Calculated properties

crystal  case  theory  widening of the opening (mean in-plane move of the nearest atoms away from the guest) [Å]  largest displacement of an atom of the sheet [Å]  net spin moment [μB]
single N2 molecule on a pristine freestanding hexagonal SiO2 bilayer  in its well within the opening  r2SCAN+rVV10  0.01  0.03  0.00
free-standing graphene sheet with a six-atom vacancy (one ring), O substituted at its 6 edge sites and one O2 molecule on top  in its well within the opening  r2SCAN+rVV10  0.00  0.02  2